| Formula | Symmetry | System | Theory | Result |
|---|---|---|---|---|
| orthorhombic V6Mo3Ti2Cr | Immm, no. 71 | - | HSE06 | calculated band gap Eg 0.00 eV |
| tetragonal Pd2PtSn | P4/mmm, no. 123 | ε_biax = -4.5% in the (001) plane, all other strains zero | r²SCAN | mean nearest-neighbour distance 2.695 Å; shortest Pd–X distance (X in the first shell) 2.695 Å; distance from palladium to the furthest atom in its first coordination sphere 2.778 Å |
| tetragonal Ba2SH2 | I4/mmm, no. 139 | - | B1WC | calculated band gap Eg 3.39 eV |
| orthorhombic CaPd2Zn2 | Fmmm, no. 69 | - | HSEsol | DOS near EF (about ±0.4 eV) 0.278 states/eV per atom |